Compound	Symmetry	Case	lab value	Functional	Remark	Result
Hf₃Se₂	I4/mmm	-	-	vdW-DF-cx	-	net magnetization 0.0 μ_B/atom
TaNi₂Rh	I4/mmm	-	-	r²SCAN, for the best-conducting or the mean polarisation	above a zero of ε1 at 0.65 eV that is too damped to count	lowest plasmon energy for the most conductive or the average polarisation 9.87 eV
MgSe	F-43m	temperature: 300, grain: 20	-	Boltzmann equation in PET-MAD, on a structure that the potential relaxed and DFT didn't	-	wave-like tunneling fraction of κL at 300 K from the Boltzmann transport equation with a machine learning potential 1.01 %; 4ph share of the total scattering rate of heat-carrying phonons at 300 K (phonon BTE with an ML potential) 15.4 %; cutoff MFP giving half of the total lattice thermal conductivity at 300 K by the BTE with a machine-learned force field 82.5 nm; lattice thermal conductivity along the a axis at 300 K from the Boltzmann transport equation with a machine learning interatomic potential 24.72 W/m·K; BTE-calculated LTC along the b axis at 300 K using a machine-learning force field (MLFF) 24.72 W/m·K; c-axis phonon thermal conductivity κph at T = 300 K (Boltzmann transport equation, MLFF) 24.72 W/m·K
CsCl-type CsBr	-	-	formation enthalpy = -405.8 kJ/mol (298 K)	r2SCAN	-	E_f -2.0 eV/atom
(1 1 0)-oriented MgCrB₄ surface	Pbam	-	-	PBEsol	-	work function 4.6 eV
ordered MoAs₁.₅P₀.₅	Cm	-	-	PBEsol	-	shear modulus μ 104 GPa; elastic modulus 259 GPa
Cs3SbS3	P213	-	-	r²SCAN+rVV10	-	shear modulus μ 6 GPa; elastic modulus 16 GPa
Sr2MgUO6	P21/c	-	-	r2SCAN	-	volume per atom 14 Å3/atom
CuMg₂InS₄	Pmn2₁	-	-	r²SCAN+rVV10	-	bulk modulus B0 67 GPa
Ca₂RhPtP₂	Pmc2₁	-	-	a learned potential, quasi-harmonic to first order, on a structure that the potential relaxed and DFT didn't	-	MLIP-predicted CLTE at T = 300 K, averaged over the three axes 10.1 10⁻⁶/K; Grüneisen γ (300 K, ML potential) 1.44; MLIP-predicted isochoric thermal pressure coefficient at 300 K 2.82 MPa/K; a-axis CTE at 300 K (MLIP) 20.5 10⁻⁶/K; coefficient of thermal expansion in the b direction at 300 K calculated with a machine learning interatomic potential 1.0 10⁻⁶/K; thermal expansion coefficient along the c axis at 300 K from a machine-learned potential 8.7 10⁻⁶/K
Na₂ZnSiTe₄	I-42m	-	-	r²SCAN+rVV10	-	net magnetization 0.0 μ_B/atom
Ru5Ir4	I4/mmm	-	-	r²SCAN, with independent particles	-	k_film(365 nm) 4.41; real part of the film's complex refractive index at 365 nm 2.10
NaInP2Se6	Fdd2	-	-	HSE06	-	theoretical band gap 2.5 eV
Y₂CrO₆	I-42m	-	-	r2SCAN	-	maximum thickness-mode coupling k_t² for longitudinal bulk acoustic waves 3.2 %; maximum longitudinal piezoelectric constant e33 0.80 C/m²; maximum effective transverse piezoelectric coefficient e31,f 2.09 C/m²; g33,max 245.3 mV m/N; hydrostatic piezoelectric coefficient dh 0.0 pC/N
Pt₃Bi₂Se₂	C2/m	-	-	r2SCAN	-	mass density 11.92 g/cm3; formation energy ΔEcp relative to the most competing phases 26 meV atom⁻¹; E_coh per atom 4.14 eV/atom; density of states at the Fermi energy 0.27 per eV per atom
Ba2MgGe2O7	P-421m	-	-	r2SCAN	-	bulk modulus B0 81 GPa